With HSE06@PBE, we obtain for the (010) monoclinic Al2GeSiO7 surface (#8) (11.8 Å thin film) a computed band gap of 4.77 eV.